compound	space group	system	method	remark	result
amorphous 3:2:1 indium-gallium-zinc oxide	-	O atom (bonded to 2 In and 1 Ga; 3.96 Å from the defect) at an O vacancy holding one H (charge -1; as H on metal; the missing O was bonded to 1 In, 2 Ga and 1 Zn; nearest metals Ga at 1.8 Å, In at 1.9 Å, Ga at 2.3 Å, Zn at 2.3 Å and Ga at 3.5 Å)	LAK on r2SCAN geometries	such values missed their lab check; a learned potential made the glass; metals trap two of the electrons, and in HSE06 such forms are almost never as stable as charge +1	quadrupole coupling C_Q of ¹⁷O 1.74 MHz
thermal ALD of RuAl on Al-terminated RuAl(100) from Ru(acac)2(CO)2, then Al(CH3)3, then H2	-	doses: 10 Pa for 2 s then 100 Pa for 10 s then 100 Pa for 10 s, with 5 s purges, acac: acetylacetonate	a mean-field microkinetic model on rev-vdW-DF2 (worse than guessing on published processes)	this model missed its lab check; the precursor already loosens a ligand as it lands; the model has no sink for the precursor's carbon, so any that stays limits growth; saturation is unsure, as dense layers rebuild the surface; no growth of RuAl, with solid Al2O3 favoured; that may be false, as this functional puts deposition too far uphill	net Al growth per cycle (200 °C) 0.00 atoms/nm²; net Ru growth per cycle (200 °C) 0.00 atoms/nm²; net Al growth per cycle (300 °C) 0.038 atoms/nm²
pristine β-Si$_{3}$N$_{4}$(0001)	-	surface N atom (bonded to H and 2 Si; 0.3 Å below the adsorbate-free surface's top heavy atom) beside reacted SiH(NMe2)3 (split into C6H18N3Si (on N and Si) and H (on N)), θ = 0.67 nm⁻²	r2SCAN on r2SCAN+rVV10 geometries	the surface is metastable, as it has a lower form; other products may be lower	Bader charge of N (ground state) -1.96 e; Bader charge of N (with the core hole, counting its charge) -1.54 e
an NbOI2-type monolayer of TiOI2	-	in a form with no polar shift, on its own relaxed lattice	LDA	not checked against measurements; rough, as the gap is nearly or fully closed; the gap closes away from the polar form, so it's sensitive to the k-mesh	energy relative to the polar form 1.48 meV per 8-atom cell
F-decorated V_N near the interface of h-BN on 1L MoS$_{2}$	-	1.8 Å into the h-BN from interface 1	r2SCAN+rVV10	one site in one model; a metastable level in HSE06; includes a wider rearrangement of the stack; its depth differs with its charge; the same calculation in HSE06 missed its lab check	transition level above valence band of monolayer MoS2 (+1/0) 0.52 eV
bilayer of a-HfO$_{2}$ on top of a-InGaZn$_{4}$O$_{7}$	-	O atom (bonded to 1 Zn at 1.95 Å and 2 Hf at 2.05 to 2.16 Å; 4.1 Å from the defect's centre; at the interface) at an O vacancy with added 2 H (charge +4; 1.2 Å into the amorphous InGaZn4O7 from the interface) in a stack	PBEsol ΔSCF on HSE06 geometries	atoms' shifts narrowly missed their lab check; one small model of the interface; includes a wider rearrangement of the stack; the passivant doesn't stay bonded at the defect	core-level O 1s binding-energy shift (relative to the mean line inside the atom's own layer without the defect) -0.22 eV; initial-state part of the O 1s shift (relative to the mean line inside the atom's own layer without the defect) -0.36 eV; final-state (screening) part of the O 1s shift (relative to the mean line inside the atom's own layer without the defect) 0.14 eV
In-Ga-O in the amorphous phase (In:Ga at. ratio 2:1)	-	Ga atom (bonded to 5 O; 3.13 Å from the defect) at interstitial H (charge +1; as a hydroxyl; nearest metals In at 2.4 Å, In at 2.4 Å, In at 3.0 Å, Ga at 3.1 Å and Ga at 3.1 Å)	r²SCAN	such values missed their lab check; a learned potential made the glass	quadrupole coupling C_Q of ⁷¹Ga -17.9 MHz; field-gradient asymmetry η 0.81
amorphous 10:1:1 indium-gallium-zinc oxide	-	O atom (bonded to 2 In and 2 Zn; 3.25 Å from the defect) at an O vacancy (charge +2; the missing O was bonded to 2 In and 2 Zn; nearest metals Zn at 2.2 Å, In at 2.3 Å, In at 2.5 Å, Zn at 2.5 Å and In at 3.4 Å)	r²SCAN	such values missed their lab check; a learned potential made the glass	quadrupole coupling C_Q of ¹⁷O -1.44 MHz; field-gradient asymmetry η 0.87
SiHCl$_{2}$ adsorbed on silicon-terminated CoSi$_{2}$(111) with a precoverage of 4.0 cyclopentadienyl per nm²	-	in-plane cell area 1.49 nm²	rev-vdW-DF2	the layer has a lower arrangement that the search missed	net Bader charge on the adsorbate -0.24 e; work function change on adsorption 0.41 eV; highest harmonic wavenumber of the adsorbate 2073 cm-1
H at an interstitial site in amorphous In-Si oxide (In:Si = 14:1 at. ratio)	-	-	DD-PBE0	a learned potential made the glass; not checked against measurements	standard deviation over sites of the transition level (+1/-1, counting only the hydride at -1) 0.16 eV
the gas-phase dissociation Cu(nacnac)(CNMe)⁺ → Cu(CNMe)⁺ + nacnac	-	CNMe: methyl isocyanide, nacnac: N,N'-dimethyl-2,4-pentanediiminato	ωB97M-V//ωB97X-D3(BJ)	not checked against measurements	dissociation energy at 0 K 3.53 eV
amorphous In-Zn oxide (In:Zn = 1:5)	-	Zn atom (neighbours O at 1.93, 1.96, 2.02 and 2.09 Å; nearest metal Zn at 2.74 Å), defect-free, quenched sample 4	LAK ΔSCF on r2SCAN geometries	not checked against measurements; a learned potential made the glass	core-level Zn 2p binding-energy shift (relative to its element's mean in the defect-free film) -0.10 eV
elementary step Al(N(CH$_{3}$)$_{2}$)F$_{2}$* → N(CH$_{3}$)$_{2}$* + AlF$_{2}$* on NiAl(100) with Al termination	-	-	rev-vdW-DF2	this method puts whole depositions too far uphill	reaction energy (each species adsorbed separately) 0.28 eV
alpha-BeO	-	interstitial platinum ($\mathrm{Pt_{i}}$) diffusion, path: the lowest for long-range travel within one plane, charge 0	PBEsol	a rival form or path lies close; not checked against measurements	lowest principal value of the saddle's elastic dipole less the ground state's orientation average (positive if it expands the crystal) -5.2 eV; middle principal value of the saddle's elastic dipole less the ground state's orientation average (positive if it expands the crystal) -2.7 eV; highest principal value of the saddle's elastic dipole less the ground state's orientation average (positive if it expands the crystal) 5.9 eV
amorphous 2:3:1 indium-gallium-zinc oxide	-	O atom (bonded to 1 In, 1 Ga and 1 Zn at 1.82 to 2.10 Å), defect-free, melt-quenched sample 5	HSE06 on r2SCAN geometries	such values missed their lab check; a learned potential made the glass	quadrupole coupling C_Q of ¹⁷O 4.42 MHz
shorted BaTiO$_{3}$-based FeCAP (P4mm phase, (001) orientation) with Pt(001) electrodes	-	BaO-terminated film of 17 cation planes under -3% biaxial strain, fcc Pt electrodes coherently strained to the film, sharp interfaces, monodomain	PBEsol on r2SCAN+rVV10 geometries	the same calculation in r2SCAN+rVV10 missed its lab check; includes any change in the interface's bonding	change in the electron barrier on polarization switching (pointing away from the electrode minus toward it) -0.29 eV
initial complex formed between ScBr$_{3}$ and CH$_{3}$SH in the gas phase before protolytic cleavage to Sc(CH$_{3}$S)Br$_{2}$ and HBr	-	in the singlet electronic state	PBE0-D3(BJ)//ωB97X-D3(BJ)	not checked against measurements	enthalpy at 298 K relative to the separated reactants -116.8 kJ/mol
corundum-type Ga$_{2}$O$_{3}$	-	cobalt-on-gallium substitution	r2SCAN with HSE06 band edges	a further charge may be stable; this method missed its lab check	highest stable charge 2 e; lowest stable charge -1 e
α-cristobalite SiO2(101) with 4.9 single silanols per nm²	-	gain peak (mostly the O-H stretch of weakly hydrogen-bonded OH bonded to Si) in the infrared difference spectrum (after less before, reacting groups only, field normal to the surface, 20 cm-1 line width) of the step O-H* + Ru(EtCp)(dmpd) → O-Ru(dmpd)* + EtCpH (dmpd = 2,4-dimethylpentadienyl), 1.6 nm² cell	r2SCAN+rVV10	not checked against measurements; the product may have lower forms	infrared intensity gained (per cell, as that of one line of the same height) 220 km/mol
second transition state in the aqueous cleavage of the Si-O bond of SiF3-OSn(OH)3 (a cluster model of a silicate of Sn) by HF with H3O⁺	-	3 further explicit waters, etchant at 1 mol/L, its parts already together, associative path; at this point: H transfer	ωB97M-V/SMD//B3LYP-D4	-	Si-O Wiberg bond order (bond to the leaving group) 0.66; intrinsic atomic orbital charge on the central Si 2.05 e; intrinsic atomic orbital charge on the leaving O -0.92 e
[Mn(C$_{2}$H$_{4}$NO$_{2}$)(OH)(H$_{2}$O)$_{3}$] (solvent: water)	-	octahedral, sextet, ligand bound by 1 amine N and 1 carboxyl O; ligand, in any protonation state: glycinate	B3LYP-D4/C-PCM with 12 explicit outer waters	-	mean bond length from Mn to the ligand's carboxyl O 2.239 Å; mean bond length from Mn to the ligand's amine N 2.287 Å; mean bond length from Mn to hydroxide 2.095 Å; mean bond length from Mn to water 2.280 Å; number of hydrogen bonds donated to the outer waters 7; number of hydrogen bonds accepted from the outer waters 7
Ti_6 cluster supported on a MoTe$_{2}$ monolayer	-	lowest-energy geometry found, no chemical reaction with the support	PBEsol	the same calculation in r2SCAN+rVV10 missed its lab check	binding energy per atom against isolated adatoms (positive if bound) 1.63 eV; energy per atom relative to the bulk metal 1.81 eV; binding energy per atom against free atoms (positive if bound) 4.01 eV; energy to split into adsorbed clusters of 3 and 3 atoms 1.94 eV
acetic acid adsorbed on fluorinated anatase TiO2(001), with 4.7 terminal F per nm²	-	coverage 0.78 × 10¹⁴ cm⁻², molecular state	r2SCAN+rVV10	the real surface's reconstruction is left out	shortest bond from adsorbate O to surface Ti 1.99 Å; shortest hydrogen bond (O-H···F, from the adsorbate's H to the acceptor) 1.68 Å; largest change in C-O bond length on adsorption -0.063 Å; largest change in O-H bond length on adsorption 0.023 Å; largest change in C-C bond length on adsorption -0.015 Å
gas-phase protolysis W((CH3)3CN)2(N(CH3)2)2 + N2H4 → W((CH3)3CN)2(N(CH3)2)(NH2NH) + HN(CH3)2	-	-	transition-state theory with Eckart tunneling on PW6B95-D3(BJ)//ωB97X-D3(BJ)	the same calculation in ωB97M-V missed its lab check on rates	log10 of the rate constant in cm³ molecule⁻¹ s⁻¹ (100 °C, high-pressure limit) -21.4; log10 of the rate constant in cm³ molecule⁻¹ s⁻¹ (200 °C, high-pressure limit) -20.2; log10 of the rate constant in cm³ molecule⁻¹ s⁻¹ (300 °C, high-pressure limit) -19.4; log10 of the rate constant in cm³ molecule⁻¹ s⁻¹ (400 °C, high-pressure limit) -18.8
OsAl	Pm-3m	Ca migration by the vacancy mechanism, on Os's site, paired with a vacancy of Os	r²SCAN	not checked against measurements	solute-vacancy binding energy (positive if they attract) 0.47 eV
3C-SiC	-	carbon-on-silicon antisite defect neighboring a silicon vacancy defect, 3C polytype, charge -1, spin 3/2, about Cs symmetry, nucleus: C with 4 C at 1.57 to 1.67 Å, part of the defect, 1.57 Å from the atom with the most spin	HSE06	-	principal ¹³C hyperfine value (smallest in size) -7.88 MHz; principal ¹³C hyperfine value (middle in size) -8.91 MHz; principal ¹³C hyperfine value (largest in size) -9.04 MHz; core-polarization part of the isotropic ¹³C hyperfine coupling 1.04 MHz
the reaction Si2Cl6* → 2 SiCl3* on Co/Si-terminated CoSi(100) precovered with 1.3 iPr-amd per nm²	-	1.56 nm² cell, iPr-amd: N,N'-diisopropylacetamidinate	rev-vdW-DF2	this method missed its lab check on clean surfaces' barriers; only an estimate, as no saddle converged; the clean surface's cell may differ in width	energy of the transition state less that on the clean surface, both relative to the gas 0.60 eV
H-Si(110) surface with each top Si atom singly terminated	-	etch step (*Si)SiF3 + F2(g) → *SiF + SiF4(g) (F2 breaking the last Si-Si back bond; once the site has reacted with 2 HF), simulation cell of 1.25 nm²	rev-vdW-DF2//r2SCAN+rVV10	not checked against measurements; may include the relief of strain in an etched pit	reaction energy (from the separated reactants to the separated products) -8.77 eV
the reaction (Cp)* → cyclo[CCHCHCHCH]* + H* on Si-terminated NiSi2(111) precovered with 15.6 Si per nm²	-	1.15 nm² cell	rev-vdW-DF2	the barrier may be too high, as the path starts above the reactants' lowest state; the surface itself rearranges	C-H distance in the transition state (breaking bond) 1.67 Å; magnitude of the transition state's imaginary frequency (rigid slab) 959 cm-1; net Bader charge on the adsorbate in the transition state -1.18 e; zero-point correction to the forward barrier -0.20 eV
short-circuited TiN(111)/Pca2_1-ZrO$_{2}$(001)/TiN(111) heterostructure with each electrode terminated by its Ti plane	-	8 cation planes thick, rock-salt TiN strained to fit the film, abrupt single-domain model, polarization counted from cubic fluorite, with 1/2 F added for each outermost cation at its top interface	r2SCAN+rVV10	not checked against measurements	energy difference between the polarities (polarized up minus down) -0.15 J/m²; voltage on the top electrode that makes both polarities equally stable (to first order) 0.15 V
amorphous HfO$_{2}$ surface at a coverage of 6.7 OH per nm²	-	Cl atom (bonded to In; accepting an H bond from O; one of 2 alike) of intact adsorbed InCl3, θ = 0.84 nm⁻²	r2SCAN ΔSCF on r2SCAN+rVV10 geometries	not checked against measurements; one small patch, and a learned potential made the glass	core-level Cl 2p3/2 binding-energy shift (relative to Cl bonded to In in gaseous InCl3) -2.74 eV; initial-state part of the Cl 2p3/2 shift (relative to Cl bonded to In in gaseous InCl3) -1.69 eV; final-state (screening) part of the Cl 2p3/2 shift (relative to Cl bonded to In in gaseous InCl3) -1.05 eV
alpha-GaN	-	beryllium interstitial, charge +2, atom: Ga with 4 N at 1.87 to 2.03 Å and 1 Be at 2.26 Å, 2.3 Å from the defect	PBEsol ΔSCF on r2SCAN geometries	such values missed their lab check, which had only other elements	core-level Ga 2p binding-energy shift (relative to the perfect crystal) 1.25 eV